Computed values

We ran r2SCAN+rVV10 on the etch step *WOF + *F → WOF2(g) (the W is an adatom, and takes F from the terrace) on W(110) with a terrace F coverage of 3.5 nm⁻² (periodic surface cell, 1.13 nm² in area) and found that its r(W-F) at the TS, bond formed is 2.78 angstrom, its W-F separation at the saddle point (bond broken in the reaction) is 3.28 angstrom and its lower bound on the imaginary frequency of the transition state is 82 1/cm.